| crystal | case | theory | remark | result |
|---|---|---|---|---|
| the reaction Ru(dmpd)2* → Ru(CH3C(CH)CHC(CH2)CH3)(dmpd)* + H* on Ru(0001) precovered with 5.0 H per nm² | 1.59 nm² cell, dmpd: 2,4-dimethylpentadienyl | r²SCAN+rVV10//rev-vdW-DF2 | the same calculation in rev-vdW-DF2 missed its lab check on clean surfaces' barriers; the search may have missed a lower arrangement of the layer; any barrier to entering the layer is left out | apparent activation barrier, referenced to the gas-phase reactant -1.56 eV |
| elementary step MoOCl3* → MoCl3* + O* on H-covered Mo(110) with 10.7 preadsorbed H atoms per nm² | 1.12 nm² cell | optB88-vdW//rev-vdW-DF2 | the same calculation in rev-vdW-DF2 missed its lab check on clean surfaces' barriers | apparent activation barrier, referenced to the gas-phase reactant -3.90 eV; ΔΔE_TS (covered − clean, each vs. gas phase) 0.85 eV |